Computed values

According to r²SCAN, Ti4Ru2Fe4Ir2Zn3Ga in Fmm2, No. 42 (at 4 GPa) has a density of states within about 0.4 eV of the Fermi level of 0.613 states/eV per atom, a spin polarisation near the Fermi level of -53.43 % and a largest spin moment on one atom of 2.567 μB.
According to vdW-DF-C09, Ca4Au2O in P21/m, No. 11 has a density of states within about 0.4 eV of the Fermi level of 0.435 states/eV per atom.
According to OFR2, Fe8Si in I4/mmm, No. 139 (spins ferromagnetic) has a density of states within about 0.4 eV of the Fermi level of 1.157 states/eV per atom, a spin polarisation near the Fermi level of 19.60 % and a largest spin moment on one atom of 1.530 μB.
At the optB86b-vdW level, ZrTiVN3 in P-3m1, No. 164 (P-3m1 order with 33% unlike pairs) shows a density of states within about 0.4 eV of the Fermi level of 0.561 states/eV per atom.
According to PBEsol, Nb3AlN2 in P63/mmc (-2% biaxial strain in the (0001) plane) has a density of states within about 0.4 eV of the Fermi level of 0.606 states/eV per atom, an energy relative to the unstrained cell of 12.82 meV/atom and a mean in-plane stress, positive in tension of -7.460 GPa.
According to r²SCAN, Nb3GaC2 in P63/mmc, No. 194 (on the lattice of W3GaC2) has a density of states within about 0.4 eV of the Fermi level of 0.263 states/eV per atom.
According to TM, Sc9Al3N2 in P-3m1, No. 164 (remark: doubtful: the average over energy may be far from the value at the Fermi level itself, and can even change the other way) has a density of states within about 0.4 eV of the Fermi level of 0.781 states/eV per atom.
According to rev-vdW-DF2, Hf5S6Te4 in P3m1, No. 156 has a density of states within about 0.4 eV of the Fermi level of 0.272 states/eV per atom.
At the PBEsol level, YGa3 in Pm-3m, No. 221 shows a density of states within about 0.4 eV of the Fermi level of 0.395 states/eV per atom and a highest zone-centre vibration of the computed cell of 221.5 cm⁻¹.
At the BEEF-vdW level, ZrMoSn2S8 in C2/m, No. 12 shows a density of states within about 0.4 eV of the Fermi level of 0.458 states/eV per atom.
At the rev-vdW-DF2 level, W3NbS2Se4Te2 in P3m1, No. 156 shows a density of states within about 0.4 eV of the Fermi level of 0.309 states/eV per atom.
According to r2SCAN+SOC, MnPt9Au2 in P4/mmm, No. 123 (+1.5% biaxial strain in the (100) plane, other dimensions held) has a density of states within about 0.4 eV of the Fermi level of 0.860 states/eV per atom, a largest spin moment on one atom of 4.040 μB and a largest orbital moment on one atom, in size of 0.017 μB.